When a two-dimensional (2D) nanosheet of 1T-titanium ditelluride (number of layers: 3) is calculated with r2SCAN meta-GGA, the near-Fermi-level density of states (DOS, window half-width ≈ 0.2 eV) is 0.396 states/eV per atom. When a (110) film of LaC2 (about 14 Å thick, with Sr for the outermost La) is calculated with r2SCAN meta-GGA, the near-Fermi-level density of states (DOS, window half-width ≈ 0.2 eV) is 0.220 states/eV per atom. When the HfTaC₂ (110) surface in P4/mmm (9.0 Å thick film) is calculated with DFT-LDA, the near-Fermi-level density of states (DOS, window half-width ≈ 0.2 eV) is 0.222 states/eV per atom. We ran PBE+D3 on AuCuSn₂ in Pnnm and found that its near-Fermi-level density of states (DOS, window half-width ≈ 0.2 eV) is 0.328 states/eV per atom. We ran DFT-LDA on the MnRhP₄ (110) surface in P2/m (4.8 Å thick film) (remark: doubtful) and found that its near-Fermi-level density of states (DOS, window half-width ≈ 0.2 eV) is 0.271 states/eV per atom. When the AgSe (110) surface in F4̄3m (10.5 Å thick film) is calculated with DFT (PBE), the near-Fermi-level density of states (DOS, window half-width ≈ 0.2 eV) is 0.928 states/eV per atom. We ran DFT (PBE) on the CrNbC₂ (112̄0) surface in P6̄m2 (5.8 Å thick film) (remark: doubtful) and found that its near-Fermi-level density of states (DOS, window half-width ≈ 0.2 eV) is 0.890 states/eV per atom. We ran DFT (PBEsol) on the C54 titanium disilicide (001) surface in Fddd (4.2 Å thick film) and found that its near-Fermi-level density of states (DOS, window half-width ≈ 0.2 eV) is 0.793 states/eV per atom. When the L12 MgAg₃ (111) surface (9.4 Å thick film) is calculated with DFT (PBEsol) (remark: doubtful), the near-Fermi-level density of states (DOS, window half-width ≈ 0.2 eV) is 0.362 states/eV per atom. When the SrGa₂H₂ (112̄0) surface in P3̄m1 (8.9 Å thick film) is calculated with WC (remark: doubtful), the near-Fermi-level density of states (DOS, window half-width ≈ 0.2 eV) is 0.206 states/eV per atom. We ran DFT-LDA on a (110) film of TiFeSb (about 8 Å thick, with Sc for the outermost Ti) and found that its near-Fermi-level density of states (DOS, window half-width ≈ 0.2 eV) is 1.033 states/eV per atom, its spin polarization ratio near the Fermi energy is -2.94 % and its largest local magnetic moment (spin contribution) is 0.267 Bohr magnetons. When WCrGe₂Si₂ in Amm2 is calculated with r2SCAN meta-GGA (remark: doubtful), the near-Fermi-level density of states (DOS, window half-width ≈ 0.2 eV) is 0.097 states/eV per atom.